Calculated properties

We ran r²SCAN on FeIrPt2 (Cmmm, no. 65) and found that its μ_0M_s is 0.88 T and its spin polarization P at the Fermi energy is -14 %. We ran r²SCAN+U on triclinic Mo$_{2}$(PO$_{4}$)$_{3}$ (P1) and found that its μ_0M_s is 0.15 T. We ran r²SCAN on monoclinic Ba$_{8}$Rh$_{3}$Au$_{2}$ (C2/m) and found that its μ_0M_s is 0.013 T and its spin polarization P at the Fermi energy is -21 %. When monoclinic La$_{4}$MgCo (C2/c) is calculated with r²SCAN, the μ_0M_s is 0.035 T and the spin polarization P at the Fermi energy is 10 %. When VHBr4 (C2/c) is calculated with r²SCAN+U+rVV10, the μ_0M_s is 0.14 T. We ran r²SCAN on Ca2Co2Ni15 (R-3m) and found that its μ_0M_s is 0.63 T and its spin polarization P at the Fermi energy is -70 %. We ran r²SCAN on Ba8PtAs2 (C2/m) and found that its μ_0M_s is 0.030 T and its spin polarization P at the Fermi energy is 20 %. We ran r²SCAN+rVV10 on Ag3InCl8 (C2/m) and found that its μ_0M_s is 0.030 T and its spin polarization P at the Fermi energy is -27 %. When SrLa3V4O16 (P-4m2) is calculated with r²SCAN, the μ_0M_s is 0.032 T and the spin polarization P at the Fermi energy is -94 %. We ran r²SCAN on tetragonal Nb$_{4}$Ru$_{5}$In (P4/mmm) and found that its μ_0M_s is 0.099 T and its spin polarization P at the Fermi energy is 45 %. When ScCoPtSn (F-43m) is calculated with r²SCAN, the μ_0M_s is 0.34 T and the spin polarization P at the Fermi energy is 46 %. When monoclinic TiPdCu$_{2}$Zn (P2$_{1}$/m) is calculated with r²SCAN, the μ_0M_s is 0.045 T and the spin polarization P at the Fermi energy is 40 %.